Calculations on an O atom (neighbours Ga at 1.85 Å (which has 4 O), Ga at 1.85 Å (4 O), Zn at 2.01 Å (3 O); 2.92 Å from the defect) at interstitial H (charge -1; as H on metal; nearest metals Zn at 1.7 Å, In at 2.2 Å, In at 2.2 Å, Ga at 2.9 Å and In at 3.3 Å) in reduced-density amorphous InGaZnO4 (ρ = 4.75 g cm⁻³) with r2SCAN (remark: not checked against measurements; a learned potential made the glass; usually not the lowest form at this charge; includes a lasting rearrangement of the glass; without the cell's charged background, about 0.2 eV higher per unit of positive charge; with the core hole its sign may differ) yield an O 1s binding energy shift in the initial-state approximation, relative to the O mean in the pristine film of -0.27 eV and an initial-state O 1s core-level shift (CLS) from the same atom's binding energy in the pristine structure of -0.40 eV.